Simulation summary

[rev-vdW-DF2] α-cristobalite SiO2(101) with a single-silanol density of 4.9 nm⁻², band of the umbrella of CH3 bonded to N (4 modes per cell) at the reacting site after the step O-SiMe3* + SiH(NMe2)3 → O-SiH(NMe2)2* + SiMe3(NMe2) (earlier: SiMe3(NMe2) binds at O-H and loses NMe2 as HNMe2), 1.6 nm² supercell (remark: such values missed their lab check in r2SCAN+rVV10; the product may have lower forms): intensity-weighted mean harmonic frequency = 1408 cm^-1
[r2SCAN+rVV10] bare Mo(110), band of the umbrella of CH3 bonded to three Mo (mixed with the antisymmetric deformation of CH3 bonded to three Mo; one mode per cell) at the reacting site after the step AlMe2(OiPr) → AlMe(OiPr)* + Me*, 1.1 nm² cell (remark: such values missed their lab check in r2SCAN+rVV10; the product may have lower forms): harmonic frequency ω = 1252 cm^-1, ω_harm (D in place of H) = 925 cm^-1
[r2SCAN+rVV10] amorphous HfO2 with 6.7 OH per nm², band of the Hf-O stretch of OH bonded to two Hf (the higher in wavenumber of 2 such; 2 modes per cell) at the reacting site after the step O-HfCl3* + H2O → O-HfCl2(OH)* + HCl (earlier: HfCl4 binds at O-H and loses Cl as HCl), 1.2 nm² cell (remark: such values missed their lab check in r2SCAN+rVV10; one small patch, and a learned potential made the glass; the product may have lower forms; less sure, as it couples to atoms that were held): intensity-weighted mean harmonic frequency = 517 cm^-1, ω_harm (D in place of H) = 450 cm^-1
[r2SCAN+rVV10] H-saturated Si(100)-2×1 (two H per dimer, one on each Si), band of the symmetric C-H stretch of CH2 bonded to two C (one mode per cell) at the reacting site after the step Si-H* + Ru(EtCp)(dmpd) → Si-Ru(EtCp)* + Hdmpd (dmpd = 2,4-dimethylpentadienyl), 1.2 nm² supercell (remark: the product may have lower forms): harmonic frequency ω = 2979 cm^-1, anharmonic frequency (Morse estimate) = 2844 cm^-1, ω_harm (D in place of H) = 2170 cm^-1
[HSE06-D3(BJ)] bare AlN(10-10) surface, band of the antisymmetric N-C stretch of CH3 bonded to N (mixed with the rock of CH3 bonded to N; the 3rd highest in wavenumber of 3 such; 2 modes per cell) at the reacting site after the step Hf(NMe2)4 → Hf(NMe2)3* + NMe2*, 0.9 nm² supercell (remark: the product may have lower forms): intensity-weighted mean harmonic frequency = 1070 cm^-1
[r²SCAN] wurtzite GaN (space group P63mc), Al on Ga's site next to B on Ga's site, charge +1, Cs symmetry, local vibrational mode: the highest of 10 found about its light atoms (remark: further local modes may be missing): harmonic frequency ω = 922 cm^-1, harmonic LVM frequency for ¹⁰B instead of ¹¹B at the defect B site = 953 cm^-1
[r2SCAN+rVV10] Ru(0001) with no preadsorbed species, band of the skeletal bend at CH bonded to two C and Ru (mixed with the bend of CH bonded to two C and Ru; skeletal bend at Ru bonded to two C and 9 Ru; the 2nd highest in wavenumber of 3 such; one mode per cell) at the reacting site after the step RuCp2 → Ru(C5H5)* + C5H5*, 1.0 nm² supercell (remark: such values missed their lab check in r2SCAN+rVV10; the product may have lower forms): harmonic frequency ω = 767 cm^-1
[HSE06 at r2SCAN's lattice] alpha-Al2O3, C–C defect pair (C_O–C_O), charge +1, C1 symmetry, local vibrational mode: the only one, mainly a stretch of C-C (remark: its lab check passed, but had no case like this): harmonic frequency ω = 1584 cm^-1
[r2SCAN+rVV10] β-Si3N4(0001) with 6.0 NH2 and 6.0 NH per nm², band of the skeletal bend at C bonded to three C and Ru (the higher in wavenumber of 2 such; one mode per cell) at the reacting site after the step N-H* + Ru(EtCp)(dmpd) → N-Ru(EtCp)* + Hdmpd (dmpd = 2,4-dimethylpentadienyl), 1.5 nm² cell (remark: such values missed their lab check in r2SCAN+rVV10; the product may have lower forms): harmonic frequency ω = 644 cm^-1
[HSE06 at r2SCAN's lattice] A-La2O3, Al–vacancy defect pair (Al_La–v_La), charge -3, C1 but nearly Cs symmetry, local vibrational mode: the 3rd highest of 4 (remark: its lab check passed, but had no case like this): harmonic frequency ω = 632 cm^-1
[r2SCAN+rVV10] (110) face of zinc-blende ZnS covered with one H2S per outermost zinc atom, with one in three molecules dissociated into SH and H, band of the less bonded S-H stretch of hydrogen-bonded SH2 bonded to Zn (the higher in wavenumber of 2 such; one mode per cell) at the reacting site after the step S-H* + SiMe3(NMe2) → S-SiMe3* + HNMe2, 1.2 nm² supercell (remark: the product may have lower forms): harmonic frequency ω = 2500 cm^-1, ω_harm (D in place of H) = 1796 cm^-1
[r2SCAN+rVV10] Cu(110) with no preadsorbed species, band of the antisymmetric Cu-N stretch of N bonded to two C and two Cu (mixed with the skeletal bend at N bonded to two C and two Cu; one mode per cell) at the reacting site after the step SiMe3(NMe2) → SiMe3* + NMe2*, 1.1 nm² supercell (remark: such values missed their lab check in r2SCAN+rVV10; the product may have lower forms): harmonic frequency ω = 384 cm^-1, ω_harm (D in place of H) = 353 cm^-1
[PBEsol at r2SCAN's lattice] monoclinic ZrO2, Al–N defect pair (Al_Zr–N_O), charge +3, at a 3-fold site of O, C1 symmetry, local vibrational mode: the 2nd highest of 2, an asymmetric O-N-O stretch (remark: its lab check passed, but had no case like this): vibrational wavenumber in the harmonic approximation using a cell with 72 sites and a single k point = 994 cm^-1
[PBEsol at r2SCAN's lattice] 4H-SiC, B–C defect pair (B_Si–C_Si), 4H polytype, charge 0, C1 symmetry, local vibrational mode: the 2nd highest of 5 found about its light atoms, mostly of atoms other than the defect's C and B, in a phonon gap (remark: its lab check passed, but had no case like this; further local modes may be missing): harmonic frequency ω = 701 cm^-1
[r2SCAN+rVV10] amorphous InGaZnO4 surface carrying 6.9 × 10¹⁴ OH/cm², band of the bend of OH bonded to two Zn (mixed with the bend of OH bonded to Ga and Zn; the higher in wavenumber of 2 such; 2 modes per cell) at the reacting site after the step O-H* + O-AlCl2* → (O)2AlCl* + HCl (earlier: AlCl3 monomer binds at O-H and loses Cl as HCl), 1.2 nm² supercell (remark: such values missed their lab check in r2SCAN+rVV10; one small patch, and a learned potential made the glass; other bonds also changed, which the equation doesn't show; the product may have lower forms): intensity-weighted mean harmonic frequency = 833 cm^-1, ω_harm (D in place of H) = 627 cm^-1